First-principles data

Formula & Space group & Case & Method & Remark & Result \\
\hline
In2SSeTe & - & sheet & PBE+SOC & - & DOS near EF (about ±0.2 eV) 0.220 states/eV per atom \\
HfMo3N4 & Cmmm & - & PBE & - & DOS near EF (about ±0.2 eV) 0.684 states/eV per atom \\
Fe3Co2Mn & P4/mmm & - & PBE & - & DOS near EF (about ±0.2 eV) 0.863 states/eV per atom; DOS spin polarization near EF 12.65 %; largest atomic spin magnetic moment 2.768 μB \\
YNbCoPd & Amm2 & under 6 GPa & r2SCAN & - & DOS near EF (about ±0.2 eV) 0.687 states/eV per atom; average vF 3.332 10⁵ m/s \\
ZrPtGe2Si2 & C2 & - & PBE & - & DOS near EF (about ±0.2 eV) 0.505 states/eV per atom \\
bcc Au & - & - & PBE & - & DOS near EF (about ±0.2 eV) 0.293 states/eV per atom; average vF 13.72 10⁵ m/s; elastic stiffness constant C11 131.4 GPa; elastic stiffness constant C12 140.7 GPa; elastic stiffness constant C44 54.21 GPa \\
Co2PBr & P-6m2 & -1% biaxial strain in the (0001) plane & PBEsol & doubtful & DOS near EF (about ±0.2 eV) 0.473 states/eV per atom \\
Ca2HfNbO6 & P4/mmm & on the lattice of Sr2HfNbO6 & PBEsol & - & DOS near EF (about ±0.2 eV) 0.236 states/eV per atom \\
TiSi2NbC4 & P3m1 & -1.6% (0001) biaxial strain & RPBE & - & DOS near EF (about ±0.2 eV) 0.321 states/eV per atom \\
In2AlBi3 & P3m1 & - & PBE & doubtful & DOS near EF (about ±0.2 eV) 0.065 states/eV per atom \\
Sc3CoC4 & Immm & -1% uniaxial strain along [100] & r2SCAN & - & DOS near EF (about ±0.2 eV) 0.346 states/eV per atom; energy relative to the unstrained structure 0.989 meV/atom; σ (uniaxial, tension positive) -2.664 GPa \\
WO2 & P42/mnm & with the lattice vectors of SnO2 & revPBE & - & DOS near EF (about ±0.2 eV) 0.967 states/eV per atom \\